DFT results

compound, symmetry, theory, result, expt.
TlBaPbBiAsF5, P3m1, HSE06 with spin-orbit coupling, single-axis share of the spin texture at the conduction band minimum in HSE06 50 %; HSE06 spin splitting at the conduction band minimum 152 meV; HSE06+SOC band gap 0.69 eV; proportion of spin along one axis at the top of the valence band (HSE06 functional) 50 %; valence-band-edge spin splitting calculated with HSE06 44 meV; HSE06 k-linear spin-splitting coefficient at the VBM 0.69 eV Å, -
BiTlO2, "Pm, No. 6", HSE06 with spin-orbit coupling, single-axis share of the spin texture at the conduction band minimum in HSE06 77 %; HSE06 spin splitting at the conduction band minimum 187 meV; HSE06+SOC band gap 1.47 eV; proportion of spin along one axis at the top of the valence band (HSE06 functional) 71 %; valence-band-edge spin splitting calculated with HSE06 109 meV; HSE06 k-linear spin-splitting coefficient at the VBM 0.97 eV Å, -
PbCO3, "P63mc, No. 186", HSE06 with spin-orbit coupling, single-axis share of the spin texture at the conduction band minimum in HSE06 50 %; HSE06 spin splitting at the conduction band minimum 7 meV; HSE06+SOC band gap 4.02 eV; valence-band-edge spin splitting calculated with HSE06 11 meV; HSE06 k-linear spin-splitting coefficient at the CBM 0.23 eV Å; HSE06-calculated overall uniaxial share of spin polarisation at the conduction band edge 50 %, PbCO3 (Pnma): band gap = 4.4 eV
SnSr2AsF3, "P3m1, No. 156", HSE06 with spin-orbit coupling, single-axis share of the spin texture at the conduction band minimum in HSE06 50 %; HSE06 spin splitting at the conduction band minimum 0.000 meV; HSE06+SOC band gap 2.26 eV; valence-band-edge spin splitting calculated with HSE06 0.000 meV; spin-orbit split-off energy Δ_SO (HSE06) 0.359 eV; HSE06 k-linear spin-splitting coefficient at the VBM 0.00 eV Å, -
BiCO3, R3m, HSE06 with spin-orbit coupling, single-axis share of the spin texture at the conduction band minimum in HSE06 60 %; HSE06 spin splitting at the conduction band minimum 102 meV; HSE06+SOC band gap 2.27 eV; proportion of spin along one axis at the top of the valence band (HSE06 functional) 99 %; valence-band-edge spin splitting calculated with HSE06 87 meV; HSE06 k-linear spin-splitting coefficient at the VBM 0.38 eV Å, -
PbCsF3, "P4mm, No. 99", HSE06 with spin-orbit coupling, single-axis share of the spin texture at the conduction band minimum in HSE06 50 %; HSE06 spin splitting at the conduction band minimum 250 meV; HSE06+SOC band gap 3.56 eV; proportion of spin along one axis at the top of the valence band (HSE06 functional) 50 %; valence-band-edge spin splitting calculated with HSE06 42 meV; HSE06 k-linear spin-splitting coefficient at the VBM 0.50 eV Å, -
Pd4Na8TeS7, "P1, No. 1", HSE06 with spin-orbit coupling, single-axis share of the spin texture at the conduction band minimum in HSE06 88 %; HSE06 spin splitting at the conduction band minimum 0.000 meV; HSE06+SOC band gap 1.78 eV; proportion of spin along one axis at the top of the valence band (HSE06 functional) 78 %; valence-band-edge spin splitting calculated with HSE06 0.000 meV; HSE06 k-linear spin-splitting coefficient at the VBM 0.08 eV Å, -
Bi2PTe3IBr2, P31m, HSE06 with spin-orbit coupling, single-axis share of the spin texture at the conduction band minimum in HSE06 50 %; HSE06 spin splitting at the conduction band minimum 132 meV; HSE06+SOC band gap 0.46 eV; proportion of spin along one axis at the top of the valence band (HSE06 functional) 50 %; valence-band-edge spin splitting calculated with HSE06 182 meV; HSE06 k-linear spin-splitting coefficient at the VBM 2.08 eV Å, -